Calculated properties

triclinic SnTi<sub>2</sub>Si<sub>3</sub>O<sub>12</sub> [P1, triclinic] / DFT-PBEsol / calculated density 2.927 g/cm3 / mean NN distance 1.682 Å / lattice parameter a 5.234 Å / b 5.764 Å / unit-cell edge length c 9.230 Å / average distance d<sub>avg</sub> from Ti to the 4 nearest atoms 1.802 Å
rhombohedral ordered InAs<sub>0.8</sub>Sb<sub>0.2</sub> [R3m, rhombohedral] / DFT-r2SCAN / ΔE<sub>f</sub> -0.35 eV/atom
trigonal Sc<sub>2</sub>YN<sub>3</sub> [P-3m1, trigonal], neutral N vacancy (V<sub>N</sub>) (next to 6 Sc), calculated in a cell of 24 atoms / DFT-PBE / N(E) within ~0.4 eV of E<sub>F</sub> 0.169 states/eV per atom
rhombohedral AlSc [R-3m, rhombohedral], Cd on the Al site (Cd<sub>Al</sub>), (111)-oriented, in-plane biaxial strain of +4.5%, 1 of 16 sites doped / DFT-PBEsol / energy of substitution 0.12 eV
TiGeO4 [Cmmm] / DFT-PBEsol (remark: doubtful: two programs disagree under PBEsol) / static dielectric constant ε<sub>0</sub> 74.0
hexagonal InTe [P6<sub>3</sub>/mmc, hexagonal], two-dimensional (2D) nanosheet, 2-layer-thick film / DFT (LDA) / cleavage energy 0.17 J m⁻²
orthorhombic NbTa<sub>2</sub>Ge<sub>6</sub> [C222, orthorhombic] / PET-MAD-S 1.6 (machine-learned potential) / v<sub>t</sub> (polycrystal) 3.355 km/s / θ<sub>D</sub> from elastic constants 436.5 K
PbCaB4C4 [I422] / optB88-vdW / directional harmonic mean hole mass ⟨1/m<sub>h</sub>*⟩⁻¹ 0.442 mₑ
trigonal ordered Sn<sub>0.5</sub>Ge<sub>0.5</sub> [P-3m1, trigonal], (10-10) surface plane, H-terminated 11.1 Å slab / DFT-r2SCAN / vacuum work function 4.33 eV
Ba3SrMo4O16 [P1], F substituting for O (site 16 of 16), 1 in 32 / HSE06@PBE / computed widest DOS gap near the Fermi level E<sub>F</sub> 3.396 eV / computed energy gap between occupied and unoccupied states 2.081 eV / net spin magnetisation per cell 1 μB / largest atomic spin magnetic moment 0.695 μB
cubic BiPbAu<sub>4</sub> [F-43m, cubic], neutral Pb vacancy (V<sub>Pb</sub>), relative to the pure elements, supercell of 24 atoms / DFT-PBE / E<sub>form</sub> 0.87 eV
hexagonal GaS [P6<sub>3</sub>mc, hexagonal], neutral Ga vacancy (V<sub>Ga</sub>) (site 2 of 4), calculated in a cell of 48 atoms / PBE+D3(BJ) / mean outward relaxation of the nearest neighbours around the defect -0.611 Å / greatest distance moved by any host atom 1.206 Å
monoclinic Ti<sub>2</sub>BiNaO<sub>6</sub> [C2/m, monoclinic], N on the O site (N<sub>O</sub>) (3-fold site), site fraction 1/18 / DFT-PBE / energy of substitution 5.04 eV
hexagonal Zn<sub>4</sub>AuY [P6/mmm, hexagonal] / r2SCAN+rVV10 / N(E) within ~0.2 eV of E<sub>F</sub> 0.356 states/eV per atom
monoclinic TiHg<sub>4</sub>GeSe<sub>8</sub> [C2, monoclinic] / DFT-PBEsol / directional harmonic mean hole mass ⟨1/m<sub>h</sub>*⟩⁻¹ 0.894 mₑ / mixing energy relative to Hg<sub>2</sub>GeSe<sub>4</sub> and Hg<sub>2</sub>TiSe<sub>4</sub> in the I-4 structure -0.077 meV atom⁻¹
cubic TaYBa<sub>2</sub>O<sub>6</sub> / DFT-r2SCAN / ΔE<sub>f</sub> -3.52 eV/atom